With DFT (r2SCAN), we obtain for Co at the Σ5 (001) twist GB in fcc Ir (optimal segregation site, A = 0.74 nm² per solute atom) a minimum Co-Ir distance from the solute of 2.65 angstrom, an atoms-in-molecules (AIM) charge of the Co solute atom of 0.57 e, a Hirshfeld magnetic moment of the Co solute of 1.89 μB and a Co solute Voronoi volume of 13.5 Å^3.